Computed values

Task: estimate the r2SCAN+rVV10 result for rhombohedral Zn$_{2}$Ca$_{2}$SrSi$_{2}$ in R$\bar{3}$m.
Answer: colour parameter L* 75, CIELAB a* -2, yellowness (b*) 3 and CIELAB chroma C* 4

Q: What does DFT-r2SCAN give for monoclinic Ba$_{5}$As in C2/m?
A: The nearest-neighbour Ba–As distance is 3.33 Å and the NN Ba–Ba separation is 3.73 Å.

Q: What does DFT-r2SCAN give for hexagonal V$_{2}$TaB$_{6}$ in P6/mmm?
A: The incompressibility is 300 GPa.

Q: What does DFT-r2SCAN give for hexagonal InNiY in P$\bar{6}$2m?
A: The unscreened Drude plasma energy is 3.79 eV, the minimum Drude plasma frequency over polarization directions is 3.06 eV, the solar energy absorption of an opaque layer is 44 %, the luminous transmittance of a 10 nm thick film is 23 % and the mean interband ε″ (800–2500 nm) is 27.

Q: What does r2SCAN shifted to the HSE06 gap give for NaTlHgF6 in P42nm?
A: The photon energy at which the direct absorption coefficient reaches 1 μm⁻¹ is 4.06 eV, the calculated blueshift of the absorption onset from the bandgap is 0.59 eV, the photon energy at which the direct absorption coefficient reaches 10 μm⁻¹ is 5.16 eV, the coefficient of direct absorption for 589 nm light is 0.00 per μm and the ideal PCE at 0.5 μm absorber thickness (direct transitions only) is 0.1 %.

Q: What does DFT-r2SCAN give for rhombohedral Fe$_{8}$Hf$_{3}$Mg in R3m?
A: The Mg spin moment magnitude (with SOC) is 0.17 μB, the Hf spin moment magnitude (with SOC) is 0.61 μB, the Fe spin moment magnitude (with SOC) is 2.45 μB and the net spin moment with SOC is 15.09 μB per formula unit.

Q: What does DFT-r2SCAN give for rhombohedral Gd$_{3}$CmZr$_{4}$O$_{14}$ in R$\bar{3}$m?
A: The average Bader volume per Gd atom is 14.7 Å^3, the average Bader volume of Cm is 17.0 Å^3, the average Bader volume per Zr atom is 10.0 Å^3 and the average Bader volume per O atom is 14.0 Å^3.

Task: estimate the DFT-r2SCAN result for orthorhombic Pt$_{2}$Mg in Cmcm.
Answer: nearest-neighbour Mg–Pt distance 2.69 Å and NN Pt–Pt separation 2.78 Å